ReRuOsB6 in Pmn2_1
functional: r²SCAN
bulk modulus K: 318 GPa

ZnAl3SiAs5 in R3m
functional: r²SCAN
crystallographic density Dx: 4.04 g/cm3
decomposition energy (negative if stable): 81 meV per atom
cohesive energy Ec: 3.53 eV atom⁻¹
DOS at EF: 0.08 per eV per atom

LiNd2HO3 in Immm
functional: r²SCAN
shear modulus: 95 GPa
Young's modulus: 234 GPa

Pb2MnO4 in P-42_1c
functional: r²SCAN+U
formation energy: -1.59 eV atom⁻¹

AgAuSb2Te4 in C2/c
functional: HSE06
calculated smallest direct gap: 1.25 eV

Ca5V3O13 in P6_3/m
functional: r²SCAN
average volume per atom: 13.8 Å³ per atom

NbTc2Ge in Fm-3m, (210) surface
functional: r²SCAN
surface energy γ: 2.52 J/m^2

TiGeCl6 in R3
functional: r²SCAN+rVV10
crystallographic density Dx: 2.84 g/cm3
decomposition energy (negative if stable): 50 meV per atom
cohesive energy Ec: 3.60 eV atom⁻¹

Co2V2O7 (cobalt pyrovanadate) in P-1
functional: r²SCAN+U
bulk modulus K: 78 GPa

AgSbTe in C2/c
functional: r²SCAN+rVV10
magnetic moment per atom: 0.00 μB per atom

TaW2GeSi5 in P4/nmm
functional: r²SCAN
calculated bandgap energy: 0.00 eV

HfZrCu in C2/m, (101) facet
functional: r²SCAN
surface energy γ: 1.84 J/m^2

NaBa4Ga2B8O18Br3 in P4_2nm
functional: DD-r²SCANH with spin-orbit coupling
calculated bandgap energy: 6.40 eV

Mg2BeC in R3m, spin-orbit: if heavy
functional: r²SCAN
300 K resistivity of 8-nm-wide square nanowires from r2SCAN, corrected for spin-orbit interaction where applicable: 69.7 uOhm cm

KZn2Bi2 in I4/mmm
functional: r²SCAN+rVV10, from the Fermi surface
mean intraband plasma frequency: 4.44 eV

graftonite ferrous phosphate
functional: r²SCAN+U
largest local moment: 3.40 Bohr magnetons
net magnetization: 0.00 T
E(lowest non-FM order) − E(FM): -6 meV per magnetic atom